Calculated properties

A surface O atom (bonded to H and 2 Al; donating an H bond to O; 2.5 Å below the adsorbate-free surface's top heavy atom) beside intact adsorbed SiF4 on amorphous Al2O3 with 7.2 OH groups/nm² (coverage 0.90 per nm²) was studied in r2SCAN+rVV10 (remark: one small patch, and a learned potential made the glass; the surface is metastable, as it has a lower form; a bond of the surface opens), where its bonded O–H distance equals 1.01 Å, its shortest O-Al bond distance equals 1.79 Å, its O-Al bond length (max) equals 1.80 Å and its H···acceptor distance of the hydrogen bond donated to O equals 1.68 Å. A surface O atom (bonded to H and Si, and to Al of the adsorbate; donating an H bond to O; level with the adsorbate-free surface's top heavy atom) beside the adsorbed product of the step O-AlMe(OiPr)* + O3 → O-Al(OiPr)(OOOMe)* (earlier: AlMe2(OiPr) monomer binds at O-H and loses Me as CH4) on α-cristobalite SiO2(101) slab with single (Q3) silanols at a coverage of 4.9 nm⁻² (coverage 0.61 per nm²) was studied in r2SCAN+rVV10 (remark: the product may have lower forms), where its bonded O–H distance equals 1.01 Å, its bonded O–Si distance equals 1.67 Å, its surface–adsorbate O–Al bond length equals 1.88 Å and its H···acceptor distance of the hydrogen bond donated to O equals 1.56 Å. Within r2SCAN+rVV10, an O atom (bonded to H, and to 3 Mo of the surface) of intact adsorbed OH on bare Mo(110) (coverage 0.89 per nm²) is found to have a bonded O–H distance of 0.96 Å, a shortest O(adsorbate)–Mo(surface) bond length of 2.14 Å, a longest O–Mo bond length to the surface of 2.22 Å and a vertical distance above the highest heavy atom of the adsorbate-free surface of 1.4 Å. Within r2SCAN+rVV10, a surface O atom (bonded to H and 2 Hf; 0.3 Å below the adsorbate-free surface's top heavy atom) beside the adsorbed product of the step O-H* + Ru(EtCp)2 → O-Ru(EtCp)* + EtCpH on hydroxylated monoclinic HfO2(-111) surface (2.3 terminal OH/nm², 2.3 bridging OH/nm²) (coverage 0.76 per nm²) (remark: the product may have lower forms) is found to have a bonded O–H distance of 0.96 Å, a shortest O-Hf bond distance of 2.18 Å and an O-Hf bond length (max) of 2.31 Å. Within r2SCAN+rVV10, an O atom (in C2H5O2; bonded to H and C) of reacted acetic acid (turned into C2H5O2 (with H from the slab, on Si)) on Si(110), with one H on each top Si atom (coverage 0.80 per nm²) (remark: other products may be lower) is found to have a bonded O–H distance of 0.97 Å, a bonded O–C distance of 1.41 Å and a vertical distance above the highest heavy atom of the adsorbate-free surface of 2.8 Å. Within r2SCAN+rVV10, a surface O atom (bonded to H and 2 Zn; accepting an H bond from O; 0.2 Å above the adsorbate-free surface's top heavy atom) beside the adsorbed product of the step O-H* + GaEt3 → O-GaEt2* + C2H6 on hydroxyl-terminated wurtzite ZnO(0001) with bridging OH at a surface density of 5.6 nm⁻² (coverage 0.92 per nm²) (remark: the slab has an unscreened polarization field; the product may have lower forms) is found to have a bonded O–H distance of 0.96 Å, a shortest O-Zn bond distance of 2.06 Å, an O-Zn bond length (max) of 2.08 Å and a H-bond distance as acceptor, measured to the H on the donor O of 2.16 Å. A surface O atom (bonded to H and Ga, and to Hf of the adsorbate; 0.3 Å below the adsorbate-free surface's top heavy atom; one of 2 alike) beside the adsorbed product of the step O-H* + HfCl4 → O-HfCl3* + HCl on hydroxylated β-Ga2O3(010), with 5.8 terminal OH and 5.8 bridging OH per nm² (coverage 0.73 per nm²) was studied in r2SCAN+rVV10 (remark: the product may have lower forms), where its bonded O–H distance equals 0.96 Å, its bonded O–Ga distance equals 1.93 Å and its surface–adsorbate O–Hf bond length equals 2.18 Å.